Calculated properties

bare Ru(0001), surface Ru atom (bonded to H and 9 Ru, and to S of the adsorbate; 0.1 Å above the adsorbate-free surface's top heavy atom; one of 2 alike) beside reacted H2S (split into S (on Ru) and 2 × H (on Ru)), coverage 0.99 per nm² | PBEsol ΔSCF on r²SCAN+rVV10 geometries (remark: other products may be lower) | Ru 3d5/2 XPS peak position on a Fermi-referenced binding-energy scale calibrated with one measured line: 279.79 eV | binding energy offset of the ruthenium 3d5/2 photoemission peak from the substrate's own peak: -0.20 eV
pristine RuAl (110) facet, surface Ru atom (bonded to 6 Al and 4 Ru, and to Mo of the adsorbate; 0.3 Å below the adsorbate-free surface's top heavy atom) beside intact adsorbed MoF6, adsorbed at an areal density of 1.00/nm² | r²SCAN ΔSCF on r²SCAN+rVV10 geometries (remark: its lab check passed, but had no case like this; partly dissociated, with a bond stretched by over 18%; its calibration, in a metal, may not carry over; at best metastable, as a reacted form is lower) | Ru 3d5/2 XPS peak position on a Fermi-referenced binding-energy scale calibrated with one measured line: 279.23 eV